Relaxed structures from a DFT study of an In vacancy near the interface of Al2O3 on In-terminated InP(001)

They can include metastable forms and reference structures, such as a clean host or a free molecule. Learned potentials proposed many of the starting structures, and made any amorphous part.

A periodic cell (Al116H4In111O196P96, charge +1), relaxed in HSE06:
523
Lattice="11.8136 11.8136 0 -11.8136 11.8136 0 0.3338 0.4991 31.6408" pbc="T T T"
In -5.394 5.711 0.031
O -3.952 10.819 0.093
O 7.897 10.817 0.119
In 0.511 11.921 0.052
In -11.292 11.956 0.083
In -2.863 14.885 0.121
In -2.833 3.072 0.162
In 2.754 3.334 0.242
In -0.301 6.296 0.159
In 2.732 15.134 0.234
In -0.335 18.125 0.166
In -5.748 11.834 0.438
In 6.092 11.822 0.47
In 2.935 9.07 0.93
In -2.904 9.21 0.874
In 8.933 9.217 0.928
In -8.888 9.088 0.974
P 4.534 4.743 1.571
P 4.521 16.534 1.578
P -1.509 4.644 1.705
P -4.39 13.574 1.7
P 7.439 13.572 1.721
P -1.529 16.447 1.683
P 1.565 1.706 1.829
P 1.379 7.405 1.838
P -4.486 7.465 1.785
P 7.323 7.46 1.763
P -1.176 10.744 1.845
P 1.547 13.496 1.807
P 1.368 19.217 1.843
P 10.661 10.754 1.883
P -7.261 10.606 2.047
P 4.544 10.592 2.03
In 0.017 3.181 3.198
In 3.072 6.064 3.228
In -2.834 12.097 3.2
In 8.987 12.099 3.227
In 0.012 14.985 3.173
In -5.895 15.065 3.156
In 5.913 15.06 3.163
In 3.071 17.871 3.227
In -2.95 6.074 3.269
In 0.055 9.092 3.309
In -2.957 17.879 3.257
In 0.065 20.9 3.339
In -5.83 8.963 3.38
In 5.983 8.959 3.366
In -8.825 12.116 3.401
In 2.983 12.115 3.377
P 1.564 4.598 4.698
P -1.427 7.557 4.725
P -4.292 10.539 4.691
P 7.514 10.538 4.692
P -1.423 13.555 4.749
P 4.552 13.553 4.747
P 1.56 16.4 4.682
P -1.43 19.359 4.731
P -1.421 1.747 4.773
P -4.41 4.611 4.757
P -7.372 7.548 4.803
P 4.445 7.554 4.798
P -10.236 10.523 4.826
P 1.567 10.532 4.793
P -7.251 13.56 4.759
P -4.404 16.421 4.758
In 0.048 0.214 6.221
In 3.026 3.16 6.228
In 0.094 6.096 6.181
In 5.97 6.093 6.245
In -2.866 9.057 6.212
In 8.944 9.056 6.21
In -5.785 12.001 6.189
In 0.053 12.034 6.202
In 6.015 12.007 6.183
In -2.897 14.977 6.245
In 3.022 14.967 6.221
In 0.105 17.896 6.179
In -2.915 3.169 6.252
In -5.851 6.086 6.254
In -8.785 9.046 6.309
In 3.022 9.071 6.277
P 1.559 1.666 7.702
P -1.39 4.636 7.693
P 4.502 4.616 7.721
P -4.348 7.581 7.697
P 1.544 7.566 7.71
P 7.462 7.588 7.695
P -7.257 10.531 7.714
P -1.391 10.527 7.693
P 10.406 10.526 7.708
P 4.535 10.55 7.699
P -4.33 13.455 7.723
P 1.557 13.481 7.696
P 7.45 13.471 7.727
P -1.368 16.437 7.692
P 4.495 16.415 7.73
P 1.556 19.336 7.743
In -2.841 17.927 9.146
In 0.074 3.142 9.169
In -2.857 6.114 9.17
In 3.038 6.102 9.181
In -5.803 9.04 9.206
In 0.074 9.053 9.177
In 5.987 9.058 9.181
In -8.769 11.997 9.166
In -2.84 11.984 9.203
In 3.035 12.007 9.175
In 8.922 11.986 9.199
In -5.818 14.947 9.169
In 5.967 14.942 9.211
In 0.095 14.954 9.188
In 3.038 17.854 9.24
In 0.059 20.837 9.171
P 1.544 4.633 10.649
P -7.29 13.467 10.647
P -4.301 16.43 10.607
P 1.558 22.309 10.626
P -4.329 4.627 10.652
P -1.371 7.557 10.678
P 4.536 7.553 10.657
P -4.298 10.488 10.693
P 1.548 10.531 10.651
P 7.441 10.519 10.694
P -1.344 13.454 10.683
P 4.487 13.469 10.698
P 10.431 13.459 10.659
P 1.561 16.378 10.742
P 4.566 19.325 10.687
P -1.399 19.376 10.685
In 3.034 3.154 12.08
In 3.011 9.019 12.084
In -5.773 12.016 12.107
In -2.832 14.969 12.095
In 8.96 14.961 12.107
In -5.739 17.902 12.107
In 3.016 20.794 12.067
In 0.07 23.75 12.123
In -5.746 6.073 12.211
In 0.117 6.103 12.173
In -2.817 9.012 12.183
In 8.899 9.012 12.156
In 0.129 11.999 12.203
In 5.959 11.997 12.179
In 3 14.855 12.249
In 0.078 17.896 12.172
P 1.562 1.651 13.536
P -7.256 10.43 13.465
P -7.226 16.391 13.519
P -1.343 4.567 13.645
P 4.45 10.468 13.58
P 10.365 10.494 13.624
P -4.292 13.51 13.575
P 7.479 13.523 13.588
P -1.39 16.405 13.648
P 4.519 16.403 13.636
P 1.548 19.404 13.646
P 1.594 7.573 13.65
P -1.371 10.513 13.673
P -4.33 19.349 13.69
P -4.179 7.491 13.753
P 1.589 13.349 13.841
In -8.727 11.929 14.854
In 3.301 6.183 14.994
In -5.729 9.101 15
In 0.024 2.983 15.096
In 5.862 8.989 15.086
In 0.152 9.089 15.136
In 8.886 12.006 15.071
In -2.847 12.058 15.092
In -5.798 14.947 15.062
In 5.977 14.92 15.1
In 3.039 17.893 15.068
In -0.043 20.785 15.127
In 0.044 14.942 15.17
In -2.853 17.835 15.18
In -2.727 5.917 15.283
In 3.044 11.681 15.329
P 1.94 4.311 16.206
P -7.002 13.062 16.36
P 1.424 22.517 16.356
P -4.402 10.653 16.511
P 7.23 10.69 16.459
P 4.67 13.235 16.527
P 4.641 19.377 16.466
P 1.55 16.489 16.587
P 4.291 7.763 16.666
P 10.371 13.385 16.663
P -1.456 13.503 16.686
P 7.458 16.337 16.7
P -4.437 16.42 16.658
P -1.067 7.543 16.82
P -1.325 19.223 16.756
P 1.302 10.41 17.032
In 8.786 9.07 17.541
In 2.972 20.9 17.453
In -8.651 14.349 17.611
In 2.999 14.707 17.609
In -2.841 9.117 17.748
In 6.159 6.566 17.81
In -5.42 6.456 17.957
O 0.052 7.152 18.001
In 1.402 5.456 18.247
O 1.572 9.387 18.22
In -11.513 12.187 18.158
In 8.832 14.728 18.212
In -3.051 14.852 18.162
In 0.157 12.317 18.294
O 1.479 19.754 18.359
In -5.699 12.051 18.457
In 6.04 12.09 18.457
In 0.503 17.949 18.471
O 7.221 8.148 18.618
O -4.429 8.085 18.673
O 1.462 2.006 18.752
O 1.51 13.812 18.823
O -4.077 13.234 19.148
O -7.43 15.079 19.095
O 4.395 15.251 19.082
O 7.681 13.226 19.215
O -9.19 10.153 19.288
O 8.627 10.239 19.333
H -2.219 15.845 19.31
H -2.216 3.95 19.355
Al 0.593 8.376 19.398
O -3.394 10.349 19.442
O 3.148 5.86 19.478
O -7.514 12.488 19.717
O 3.299 17.87 19.68
Al 1.284 20.804 19.738
O -0.918 9.211 19.785
O -6.281 10.205 19.78
O 4.276 12.57 19.795
O -5.923 17.696 19.833
O 0.594 4.534 19.887
Al 4.52 4.782 19.885
Al -4.775 9.287 19.947
O 0.737 16.373 19.946
Al 7.155 9.321 19.952
O 5.737 10.423 20.046
Al 4.548 16.743 19.959
O 6.024 17.71 19.957
O -0.415 21.148 19.994
O 11.493 11.786 20.091
Al 1.044 2.843 20.245
O -0.337 11.658 20.209
Al 10.073 10.641 20.323
Al -7.909 10.854 20.302
Al 1.146 14.694 20.285
Al -1.902 10.729 20.368
O 2.06 8.246 20.605
Al 4.375 14.193 20.57
O -0.103 18.737 20.617
O -0.138 7.083 20.675
Al -7.473 14.037 20.715
Al 4.352 11.211 20.913
O -0.494 2.457 21.006
Al 2.946 6.788 20.961
Al 7.881 13.205 21.007
Al -3.919 13.258 20.956
O -0.407 14.242 20.989
O -5.621 14.031 21.109
O 2.219 20.161 21.108
O 2.53 2.9 21.182
O 6.085 13.921 21.239
Al 3.016 18.64 21.178
Al 0.291 5.537 21.303
O -2.362 12.325 21.346
O 9.475 12.257 21.345
O 2.655 14.656 21.28
Al 6.1 6.716 21.416
O 7.103 8.213 21.379
O -4.768 8.26 21.431
Al 0.401 17.29 21.4
Al -1.083 8.394 21.498
O -7.173 15.858 21.493
O 4.724 15.881 21.527
Al -0.885 20.132 21.486
Al -5.681 6.712 21.563
O -2.295 21.325 21.577
O -2.396 9.67 21.714
O 2.91 10.509 21.736
O -3.334 14.898 21.683
O 8.41 14.854 21.726
Al -0.492 12.598 21.843
Al 11.305 12.6 21.788
O 4.4 6.913 21.926
O 1.996 5.645 21.98
O -8.705 10.671 21.971
Al -1.655 3.255 22.126
O -4.593 11.972 22.123
Al -1.592 15.046 22.098
Al -5.151 15.499 22.101
O 2.064 17.446 22.146
Al 1.974 9.106 22.196
O 7.286 11.95 22.205
Al 6.586 15.469 22.181
O 4.474 18.712 22.159
O -1.039 4.927 22.309
O -7.598 12.995 22.313
O -0.939 16.677 22.386
Al 2.967 4.087 22.504
O 0.224 9.13 22.532
O 4.37 12.193 22.464
O -10.644 12.746 22.528
O -4.997 17.277 22.467
O -2.115 7.421 22.609
O 1.203 12.655 22.573
Al 3.026 15.897 22.6
O 6.839 17.246 22.579
O -1.993 19.178 22.609
Al 2.101 21.084 22.63
Al -3.501 8.625 22.739
Al 8.432 8.553 22.669
O 0.282 20.867 22.677
Al -5.933 12.897 22.809
Al 5.925 12.79 22.936
Al -2.949 11.517 23.012
Al 8.919 11.535 23.046
Al -9.027 12.161 22.969
Al 2.676 11.808 23.139
O -1.061 11.483 23.234
O 10.803 11.476 23.212
O -0.877 14.086 23.405
O -0.913 2.353 23.459
O 2.702 8.08 23.503
Al -1.691 6.042 23.606
O -5.397 14.511 23.551
O 6.369 14.454 23.626
Al -1.63 17.817 23.631
O 1.523 3.758 23.692
O 1.574 15.521 23.748
O 4.055 4.761 23.78
O 8.528 9.974 23.845
O 2.829 19.914 23.78
Al 0.951 2.069 23.934
Al 3.712 6.571 23.854
O -3.41 10.022 23.919
Al -0.084 10.249 23.921
Al 1.039 13.824 23.942
O 4.121 16.542 23.864
O 7.573 7.715 24.018
Al 3.759 18.369 23.988
Al -0.1 22.03 23.976
O -4.306 7.723 24.07
O 1.761 10.409 24.14
O -3.07 12.96 24.128
O 8.774 12.965 24.174
Al -4.682 17.852 24.178
O 1.728 22.142 24.227
Al -4.693 6.03 24.28
O -2.978 17.01 24.394
O -2.973 5.218 24.452
O -0.202 6.377 24.521
O 2.787 13.017 24.51
O -9.1 13.058 24.516
O -5.742 12.269 24.573
O -0.16 18.15 24.585
O 5.229 6.905 24.688
O 6.168 12.237 24.683
Al 1.093 5.138 24.801
Al -4.566 13.575 24.781
Al 7.279 13.576 24.854
Al 1.12 16.9 24.859
O 5.249 18.651 24.883
Al 2.336 8.937 25.028
Al -1.586 13.466 25.065
Al 10.222 13.504 25.127
Al 2.342 20.783 25.245
O 2.525 6.02 25.257
Al -3.727 8.975 25.335
Al 8.143 8.962 25.28
O -0.868 9.581 25.345
Al -6.865 16.341 25.292
O -5.136 16.602 25.345
O 0.193 1.469 25.409
O 0.21 13.264 25.391
Al 4.968 16.356 25.407
O 6.707 16.568 25.434
O 2.563 17.742 25.367
O -0.859 21.389 25.418
O -5.527 9.585 25.628
O 6.341 9.585 25.568
O -2.403 19.414 25.742
O -2.43 7.619 25.757
Al -0.52 7.788 25.822
Al -3.36 4.166 25.926
Al 5.371 8.17 25.943
O -1.675 15.155 25.944
Al -3.384 15.97 25.861
Al -0.502 19.576 25.868
O -1.657 3.372 25.988
Al -8.193 13.212 26.038
Al -6.463 8.168 26.081
O 3.671 8.753 26.14
Al 6.078 11.233 26.138
Al -5.797 11.272 26.052
Al 3.658 13.188 26.066
O -7.276 14.777 26.069
O 4.552 14.769 26.143
O 1.201 8.342 26.22
O -4.075 14.347 26.22
O 7.787 14.346 26.283
O 0.999 4.325 26.386
O 0.983 16.096 26.442
O 1.192 20.12 26.372
O 3.67 20.567 26.357
O -2.146 12.304 26.458
O 9.691 12.316 26.511
O -7.306 11.837 26.731
Al -1.591 10.545 26.847
O 4.553 11.82 26.777
O 4.431 5.342 26.892
O -3.262 9.748 26.909
O 8.562 9.754 26.873
Al 10.239 10.544 26.884
Al 0.699 1.001 26.991
Al 0.702 12.811 26.98
O 4.445 17.135 27.019
Al 2.57 5.123 27.073
O 6.531 7.45 27.139
Al 2.565 16.894 27.144
Al -0.417 3.629 27.228
O -0.746 6.57 27.166
Al -2.512 6.673 27.24
O 0.183 11.198 27.194
Al -0.469 15.42 27.225
O -0.768 18.352 27.196
Al -2.534 18.473 27.222
O 0.212 23.012 27.237
O -5.283 7.459 27.252
O 2.35 13.235 27.299
O -9.474 13.274 27.292
O -4.936 12.117 27.396
O -3.232 16.885 27.401
O -3.208 5.086 27.457
O 6.918 12.112 27.471
Al 2.564 8.143 27.582
Al -3.441 13.131 27.571
Al 8.401 13.136 27.634
Al 2.556 19.908 27.747
Al -7.061 15.482 27.818
Al 4.763 15.463 27.905
O -0.305 2.035 28.039
O 1.901 6.49 28.001
O -0.329 13.823 28.021
O 1.888 18.244 28.102
Al 5.513 6.348 28.156
Al 7.647 8.898 28.225
O 3.024 3.838 28.302
Al -4.155 8.876 28.278
Al 5.522 18.144 28.272
O 4.137 7.611 28.359
O -1.011 9.425 28.377
O 3.017 15.6 28.358
O -1.025 21.269 28.422
Al 0.27 6.185 28.52
Al -6.464 12.221 28.531
O -5.715 16.467 28.546
O 4.13 19.376 28.522
O 6.073 9.691 28.573
Al 5.362 12.195 28.572
O -6.979 13.931 28.588
O 4.846 13.903 28.65
O 6.12 16.447 28.641
Al 0.232 17.953 28.555
O -3.011 19.315 28.639
O -2.98 7.492 28.67
O 1.986 9.561 28.733
O -5.708 9.68 28.673
Al 0.384 10.386 28.719
O -3.311 14.521 28.722
O -0.114 4.476 28.792
O 8.542 14.529 28.783
O -0.176 16.249 28.808
O 1.975 21.363 28.84
Al 0.386 22.21 28.773
Al 3.022 13.737 28.937
Al -8.788 13.774 28.916
Al -3.997 16.089 28.869
Al 7.849 16.096 28.929
O -2.639 12.16 29.021
O 9.206 12.171 29.074
O -8.15 11.978 29.324
O 3.662 11.957 29.345
Al -1.177 13.045 29.402
Al 10.661 13.081 29.429
Al 5.127 8.557 29.475
Al -6.661 8.553 29.573
Al -1.789 8.419 29.666
O 8.454 9.571 29.73
Al -1.829 20.234 29.665
O -0.311 7.142 29.796
O -3.309 9.574 29.757
O -0.371 18.93 29.807
O 6.023 7.074 29.864
Al 2.987 10.493 29.908
O -0.042 11.716 29.864
O -0.019 23.564 29.899
O -5.747 7.076 29.951
Al -8.804 10.528 29.951
Al -3.803 11.228 29.974
Al 8.035 11.231 30.003
O -5.394 12.071 30.015
O 1.721 2.192 30.128
O 6.424 12.027 30.057
O 1.689 13.956 30.128
Al 0.563 3.536 30.169
Al 0.534 15.309 30.169
O -3.73 4.842 30.643
O 4.12 9.341 30.634
O -3.765 16.649 30.587
O -0.915 2.541 30.718
O -7.672 9.383 30.695
O -0.952 14.314 30.702
H -7.57 14.904 30.813
H 4.228 14.883 30.824
O 1.279 4.767 31.204
O 1.254 16.544 31.195
O -1.449 8.425 31.421
O 2.074 10.793 31.372
O -9.702 10.853 31.418
O -1.464 20.269 31.416
In -5.083 18.044 31.599
